Computed values

Compound, Space group, Case, Theory, Remark, net spin magnetic moment per cell [μ_B], Largest single-site spin moment (m_max) [μ_B]
SrWO4, C2/c, "substitutional Pt impurity at the W site (Pt_W), 1 of 4 replaced", r²SCAN+rVV10, -, 2, 0.569
CaNi2P2O8, R-3, "neutral Ca vacancy (V_Ca), 52-atom supercell", DFT-PBEsol, "doubtful: the moment doesn't fit the electron count, so bands are partly filled on this k-mesh", 2.252, 1.604
triclinic CuWO4, P-1, "substitutional Nb impurity at the W site (Nb_W), 1 of 4 replaced", GAM, not the ground state, 2.992, 0.545
CdCN2, R-3m, "substitutional Ti impurity at the Cd site (Ti_Cd), 1 of 16 replaced", DFT (r2SCAN), -, 2, 1.332
Ba2SrTeO6, R-3, "substitutional Na impurity at the Ba site (Na_Ba), 1 of 8 replaced", DFT-PBEsol, -, 0.991, 0.056
Cs3CdBr5, I4/mcm, "neutral Cs vacancy (11-fold site), 36-atom cell", DFT-PBEsol, -, 1, 0.249
Mg2ZrTiO6, P4mm, "substitutional Ta impurity at the Ti site (Ta_Ti), 1 of 4 replaced", SCAN+rVV10, -, 1, 0.327
Rb5AgO2Te, P4/mmm, "Pb substituting for Ag, 1 in 4", SOGGA, -, 1, 0.130